First-principles data

Task: estimate the DFT-r2SCAN result for BaSn (space group Cmcm, #63).
Answer: N_5d(EF) of Ba in states/(eV·Ba atom) 0.29, N_5s(EF) of Sn in states/(eV·Sn atom) 0.020 and N_5p(EF) of Sn in states/(eV·Sn atom) 0.14